Computed values

When Au on In's site in bixbyite In2O3 (space group Ia-3) (charge +1, spin 1/2, on the In site with 6 O at a mean 2.18 Å, about Ci symmetry, nucleus: In with 6 O at 2.12 to 2.28 Å, 3.38 Å from the atom with the most spin, mean of 2 alike) is calculated with r2SCAN on HSE06 geometries (remark: this charge is never the stable one; the isotropic part lacks core polarization), the isotropic ¹¹⁵In hyperfine coupling a is -54.6 MHz and the axial ¹¹⁵In hyperfine coupling b (A∥ = a + 2b) is -0.89 MHz.